When BiScNpO<sub>6</sub> [P-31c] is calculated with r²SCAN, the formation enthalpy is -2.76 eV/atom.
We ran r²SCAN on CuAg<sub>2</sub>Zn<sub>6</sub> [Cmmm] and found that its formation enthalpy is 0.01 eV/atom.
When CrFe<sub>2</sub>CoP<sub>2</sub> [Pmc2<sub>1</sub>] is calculated with r²SCAN, the formation enthalpy is -0.43 eV/atom.
We ran r²SCAN on CuAuSi [F-43m] and found that its formation enthalpy is 0.03 eV/atom.
When Cr4USe8 [R-3m, no. 166] is calculated with r²SCAN, the formation enthalpy is -0.97 eV/atom.
We ran r²SCAN on RbF·H<sub>2</sub>O [Pnma] and found that its formation enthalpy is -1.80 eV/atom.
We ran r2SCAN+U+rVV10 on Rb2TiCl4 [I4/mmm] and found that its formation enthalpy is -2.11 eV/atom. Experimentally, Rb2TiCl4 (phase not stated) has a formation enthalpy of -353.5 kcal/mol.
We ran r2SCAN+rVV10 on K<sub>4</sub>AsH [C2/c] and found that its formation enthalpy is -0.35 eV/atom.